{"formula": "Sn2Ge2SSe3", "sg": "Pm", "case": "+3% biaxial strain in the (001) plane", "xc": "rev-vdW-DF2", "calculated band gap [eV]": 1.0}
{"formula": "tetragonal CdIn2PbAs4", "sg": "I-42m, no. 121", "xc": "rSCAN", "calculated band gap [eV]": 0.0}
{"formula": "monoclinic Li2AcBSe3S", "sg": "Cm, no. 8", "xc": "AK13", "calculated band gap [eV]": 2.7}
{"formula": "tetragonal Nb3Pd2", "sg": "I4/mmm, no. 139", "case": "-1.5% biaxial strain parallel to (001)", "xc": "AM05", "calculated band gap [eV]": 0.0}
{"formula": "cubic Ca2Si", "case": "uniaxial [001] strain of +4.5%, laterally clamped", "xc": "r²SCAN", "calculated band gap [eV]": 0.6, "expt.": "unstrained Ca2Si (Pnma): band gap = 0.9 eV (298 K)"}
{"formula": "WGe", "sg": "P4/nmm", "xc": "PBEsol", "calculated band gap [eV]": 0.0}
{"formula": "rhombohedral Ge2S3", "sg": "R-3m, no. 166", "xc": "r2SCAN+rVV10", "calculated band gap [eV]": 0.0}
{"formula": "tetragonal Al3BN2P2", "sg": "P-4m2, no. 115", "case": "+2.4% biaxial strain parallel to (001)", "xc": "QSGW", "calculated band gap [eV]": 2.0}
{"formula": "Y2Ir2Cu", "sg": "Immm", "xc": "AM05", "calculated band gap [eV]": 0.0}
{"formula": "orthorhombic AgPSe", "sg": "Pnma, no. 62", "xc": "HSE03", "calculated band gap [eV]": 0.0}
{"formula": "cubic Mg3HgSe4", "sg": "P-43m, no. 215", "case": "+2.4% equibiaxial strain in (111), other strain components zero", "xc": "PBEsol", "calculated band gap [eV]": 1.1}
{"formula": "rhombohedral InGaP2", "sg": "R3m, no. 160", "xc": "HSE06", "calculated band gap [eV]": 1.6, "expt.": "Ga0.5In0.5P (alloy, F-43m): band gap = 1.9 eV (298 K, direct, random alloy (disordered Ga/In))"}
{"formula": "rhombohedral CaNbO3", "sg": "R-3c, no. 167", "xc": "PBEsol+DMFT", "calculated band gap [eV]": 0.0}
{"formula": "cubic HgTe", "sg": "F-43m, no. 216", "case": "P = 4 GPa", "xc": "HSE06", "calculated band gap [eV]": 0.2, "expt.": "HgTe (zincblende, F-43m) at ambient pressure: band gap = 0.0 eV (298 K, zero-gap, direct)"}
{"formula": "cubic K2CaMgF6", "sg": "Fm-3m, no. 225", "xc": "PBEsol", "calculated band gap [eV]": 6.7}
{"formula": "Sr6S5Te", "sg": "C2/m", "xc": "evGW@r2SCAN", "calculated band gap [eV]": 4.0}